Simulation summary

With optB88-vdW//rev-vdW-DF2, we obtain for the dissociation of adsorbed SiICH3 into adsorbed CH3 and SiI on Si-terminated ZrSi2(021) (lattice parameters c < a < b) (remark: not checked against measurements) a reaction energy for separately adsorbed reactants and products of -0.49 eV.
With HSE06 on r2SCAN geometries, we obtain for an O atom (bonded to 2 In, 1 Ga and 1 Zn; 2.32 Å from the defect) at interstitial H (charge -1; as a hydroxyl; nearest metals In at 2.4 Å, Ga at 2.5 Å, Ga at 2.7 Å, In at 2.8 Å and In at 2.8 Å) in amorphous In-Ga-Zn-O (In:Ga:Zn = 1:4:1) (remark: such values missed their lab check; a learned potential made the glass; metals trap two of the electrons, and in HSE06 such forms are almost never as stable as charge +1; includes a lasting rearrangement of the glass) a ¹⁷O quadrupole coupling C_Q (eQV_zz/h) of 3.80 MHz.
With PBEsol ΔSCF on HSE06 geometries, we obtain for an O atom (bonded to 1 Si at 1.58 Å and 1 Ga at 1.79 Å with an angle of 124°; 4.6 Å from the defect's centre; 0.6 Å into the amorphous SiO2 from the interface) at an O vacancy (charge 0; 1.4 Å into the amorphous SiO2 from the interface) in a stack of SiO2 on GaN(1-100) (remark: atoms' shifts narrowly missed their lab check; one small model of the interface) an O 1s binding energy shift relative to the average inside the defect-free amorphous SiO2 of -1.76 eV, an initial-state O 1s CLS vs. the mean line of the defect-free a-SiO2 interior of -0.77 eV and a final-state relaxation component of the oxygen 1s photoemission shift from the average line inside the amorphous SiO2 before the defect is introduced of -0.99 eV.
With r2SCAN, we obtain for the point defect Li_i in zinc-blende gallium arsenide (charge +1, Td symmetry, atom: the defect's Li, with 4 As and 6 Ga as neighbours) an on-site IFC along the stiffest principal axis (rest of the lattice fixed) of 3.37 eV/Å², an intermediate principal value of the onsite force-constant tensor Φ_ii (all other atoms clamped) of 3.33 eV/Å² and a lowest eigenvalue of the single-atom Hessian (all other atoms frozen) of 3.28 eV/Å².
With r2SCAN, we obtain for an H interstitial near where Al2SiO5 meets the (0001) face of GaN (1.8 Å from interface 1 on the GaN side, Ga-polar GaN(0001)/Al2SiO5, bound to 1 N in the +1 charge state and 1 Ga in the -1 state) (remark: one site in one model; a metastable level in HSE06; the H stays a proton, with its electrons on the stack's own atoms; its depth differs with its charge; the same calculation in HSE06 missed its lab check) a (0/-1) charge transition level above the VBM of GaN of 1.52 eV.
With HSE06 on r2SCAN geometries, we obtain for a Zn atom (bonded to 4 O; 3.04 Å from the defect) at an O vacancy (charge +2; the missing O was bonded to 3 In; nearest metals In at 2.3 Å, In at 2.7 Å, In at 2.8 Å, Zn at 2.9 Å and Zn at 3.0 Å) in amorphous ternary oxide containing indium and zinc in a mole ratio of 2 to 1 (remark: such values missed their lab check; a learned potential made the glass; includes a lasting rearrangement of the glass) a ⁶⁷Zn quadrupolar coupling constant C_Q of 24.1 MHz.
Calculations on Cl_O in a-InGaZnO4 (cooling rate 270 K/ps) with HISS (remark: a learned potential made the glass; not checked against measurements) yield a standard deviation over sites of the Fermi level, counted upwards from the conduction band minimum, at which the ion takes two electrons and parts into a neutral O vacancy and a distant ion (charge +1) of 0.39 eV.
With r2SCAN on HSE06 geometries, we obtain for the (Sc_Al–V_N) defect complex in wurtzite aluminum nitride in P63mc (charge -1, spin 1, about Cs symmetry, nucleus: Al with 4 N at 1.89 to 1.90 Å, 4.84 Å from the atom with the most spin) an aluminum-27 nuclear quadrupole coupling eQV_zz/h of 1.78 MHz and an atomic spin population (Voronoi partitioning) of 0.009 electrons.
Calculations on Ir on Mg's site in MgZn7Se8 in F-43m (an ordered alloy) with DD-RSH-CAM yield a d_min(Ir–Se), q = -1 of 2.46 angstrom and an Ir off-site displacement, q = -1 of 0.31 angstrom.
Calculations on those unreacted Si-H bonds that were held in place (9 per cell) around the step SiH3* → SiH* + H2(g) (at two bonded surface atoms (Si-SiH3 and Si-H)) on Si(110) slab with H atoms on the remaining surface sites (cell covering 1.3 square nanometres) with finite-field PBEsol (remark: not checked against measurements; each bond is taken as a local mode) yield a ΣI_IR of their stretches (before the step, E ∥ surface normal) of 56 km/mol.
With G0W0@ωB97X-D3(BJ)//ωB97X-D3(BJ), we obtain for gaseous Ti(OMe)4(OMe2) (name: (dimethyl ether)tetramethoxotitanium) (remark: not checked against measurements) a binding energy of occupied level 1 counted down from the HOMO, degenerate levels counted once of 9.6 eV, a binding energy of occupied level 2 counted down from the HOMO, degenerate levels counted once of 10.1 eV, a binding energy of occupied level 3 counted down from the HOMO, degenerate levels counted once of 10.5 eV, a binding energy of occupied level 4 counted down from the HOMO, degenerate levels counted once of 10.8 eV, a binding energy of occupied level 5 counted down from the HOMO, degenerate levels counted once of 12.7 eV and a binding energy of occupied level 6 counted down from the HOMO, degenerate levels counted once of 13.6 eV.
Calculations on one N2 molecule in amorphous Al3O3N network (guest in the most stable position of one cell, its centre 2.15 Å from the nearest atom of the empty glass, nearest guest–host pair N–Al at 2.36 Å) with PBE0-D3(BJ) on r2SCAN+rVV10 geometries (remark: not checked against measurements; a learned potential made the glass; for the intact gas, which may also react with the glass) yield a gas insertion energy E_ins (w.r.t. the free gas, negative for binding) of 2.11 eV.